Calculated properties

We ran rev-vdW-DF2 on HfNbSnS6 (No. 149) and found that its volume is 22.0 Å³ per atom.

We ran TASK on FrAlGe(101) (No. 129) (7.9 Å thick) and found that its work function is 1.36 eV.

We ran v2-sregTM on a neutral palladium-site vacancy (site 3 of 5) in MgPd14In (No. 123) (periodic cell with 32 atoms) and found that its density of states within about 0.4 eV of the Fermi level is 1.187 states/eV per atom.

When sodium at the titanium position in Ti2Rh (No. 139) (on 1 of 18 sublattice sites) is calculated with r²SCAN, the substitution energy is 3.43 eV.

We ran r2SCAN+D4 on Ag3Cu2(10-11) (No. 166) (12.0 Å thick) and found that its calculated band gap is 0.00 eV.

When selenium at the antimony position (site 3 of 3) in Ga4AlAs2Sb3 (No. 8) (on 1 of 9 sublattice sites) is calculated with r²SCAN, the lattice constant a is 13.93 Å, the lattice constant b is 4.207 Å, the lattice constant c is 10.32 Å, the mean distance from the doped site to its 4 nearest neighbours is 2.596 Å and the change in volume per atom is -0.120 %.

We ran r2SCAN+rVV10 on a sheet of SnAt2 (P63mc) (1 layer) and found that its electron affinity is 3.75 eV.

We ran r²SCAN on YRuSi(010) (No. 62) (6.4 Å thick) and found that its density of states within about 0.2 eV of the Fermi level is 0.722 states/eV per atom.